{"compound": "PbGeS2", "space_group": "P21/m", "method": "HSE06", "calculated band gap [eV]": 1.51}
{"compound": "TiIn7Ga8Sb16", "space_group": "I-42m", "method": "r2SCAN+rVV10", "K0 [GPa]": 50}